Calculated properties

compound; symmetry; functional; calculated band gap with spin-orbit coupling [eV]
Sr2NiAu; Amm2, orthorhombic; r2SCAN; 0.00